Calculated properties

Cd5SSe2Te2 [Cm, #8]
functional: PBEsol
enthalpy of formation: -0.38 eV per atom

AlMo2PtTiW3 [P1, #1]
functional: EAM (force field)
GH: 99.31 GPa
Hill Young's modulus EH: 263.8 GPa
largest normal-mode wavenumber at the simulation cell's Brillouin-zone center: 393.5 1/cm
TiMo5PtAl–TiW5PtAl mixing energy (Pmm2 endmembers as reference): 1.611 meV per atom
Poisson's ratio νH in the Hill approximation: 0.328
aggregate compressional wave velocity VP: 5.544 km/s

Ba2NaO12Sr2Ta3 [Fmmm, #69]
functional: HSE06
V/N: 13.8 Å³ per atom

Cu2Mg4Y [R-3m, #166]
functional: optB88-vdW
average DOS within approximately ±0.4 eV of the Fermi level: 0.391 states/eV per atom

GaMg3 [Pm-3m, #221]
functional: HSE06
computed VBM–CBM gap: 0.00 eV

Ag2Mg3Rh [P4/mmm, #123], manganese atom occupying a magnesium lattice site (Mn(Mg)) (13-fold site), 1/12 substitution
functional: PBEsol
average DOS within approximately ±0.4 eV of the Fermi level: 0.333 states/eV per atom
spin polarization near the Fermi level: 3.69 %
net μ_spin per cell: 3.859 μB
highest spin magnetic moment among all atomic sites: 3.675 μB

Al3In4Sb7 [Imm2, #44], lead atom occupying an indium lattice site (Pb(In)) (site 2 of 2), 1/8 substitution
functional: r²SCAN
lattice parameter a: 4.530 Å
cell length b: 31.82 Å
cell length c: 6.420 Å
doped-site bond distance d_avg, averaged over the 4 nearest neighbours: 2.973 Å
change in average atomic volume: 1.510 %

Al3Hf2Ir [P6_3/mmc, #194]
functional: PBEsol
average DOS within approximately ±0.4 eV of the Fermi level: 0.819 states/eV per atom
GH: 93.14 GPa
Hill Young's modulus EH: 234.5 GPa
C11: 268.1 GPa
C12: 104.8 GPa
C13: 104.8 GPa